Formula  Space group  Theory  Result
O3-nickel dioxide  -  r2SCAN+U  D$_{calc}$ 4.89 g cm⁻³; E$_{compound}$ − E$_{competing}$ phases 144 meV/atom
O$_6$PaTh$_2$  P$\bar{3}$m1, trigonal  DFT (r2SCAN)  largest atomic magnetic moment 0.77 μ_B; μ_0M_s 0.09 T